orthorhombic Ru2WNbTa2 (Cmmm, No. 65) (-3% uniaxial strain along [001]) was studied in HSE, where its calculated band gap equals 0.00 eV.

Within r²SCAN, trigonal ordered Mg0.5Cd0.5S0.5Se0.5 (P3m1, No. 156) (at 1 GPa) is found to have a lowest optical phonon at the zone centre (negative if imaginary) of 26.89 cm⁻¹, a mean electronic relative permittivity of 4.819 and a long-wavelength refractive index (mean over directions) of 2.195.

trigonal ordered YIn1.5Ga1.5N4 (P3m1, No. 156) was studied in TASK, where its hole mass (harmonic mean over directions) equals 0.592 m_e.

Within PET-OMat-S (machine-learned potential), rhombohedral ZnCuLi3Hf (R3m, No. 160) is found to have a volume of 14.7 Å³/atom.

Within HSE, Rh2CoAl3 (P4/mmm) is found to have a density of states within about 0.2 eV of the Fermi level of 0.187 states/eV per atom, a spin polarisation near the Fermi level of 29.07 %, a shear modulus (Hill average) of 111.4 GPa, a Young's modulus (Hill average) of 277.2 GPa, an elastic constant C11 of 346.3 GPa and an elastic constant C12 of 99.60 GPa.

monoclinic PdNaCsO2 (C2/m, No. 12) was studied in mBEEF, where its mean electron mass equals 0.73 m_e.

Within DFT-LDA, monoclinic Cd2Cs2SPo2 (C2/m, No. 12) (+3% uniaxial strain along [001], other dimensions held) is found to have a uniaxial stress, positive in tension of 0.715 GPa.

tetragonal CuAgLa2 (P4/mmm, No. 123) was studied in r²SCAN, where its energy of formation equals -0.19 eV/atom.